gas-phase reaction PH2(NEt2) → PH + HNEt2 / ωB97M-V//PBE0-D3(BJ) (remark: not checked against measurements; the products need a change of spin) / ΔH^‡(298 K), single step: 213.1 kJ mol⁻¹ / ΔG^‡ for one step at 298 K, 1 bar: 214 kJ mol⁻¹ / ΔG^‡ for one step at 500 K, 1 bar: 214 kJ mol⁻¹ / ΔG^‡ for one step at 700 K, 1 bar: 214 kJ mol⁻¹
gaseous BiOCl, name: chlorooxobismuth / r2SCAN-D4//ωB97X-D3(BJ) (remark: not checked against measurements) / IE_v: 9.90 eV / IP_ad: 9.50 eV / VEA: 1.80 eV / adiabatic electron affinity (AEA): 2.11 eV / anion vertical detachment energy: 2.16 eV
gaseous SnH3Cl, name: chlorotrihydridotin / ωB97M-V//ωB97X-D3(BJ) / Cl(3p) character of the hole left by vertical ionisation: 74 % / H(1s) character of the hole left by vertical ionisation: 21 % / r.m.s. radius of the orbital that loses an electron on vertical ionisation: 1.8 Å
tetragonal Pd5InSe in P4/mmm, at the r2SCAN equilibrium geometry / HSE / Fermi velocity averaged over the Fermi surface: 5.34 ×10⁵ m/s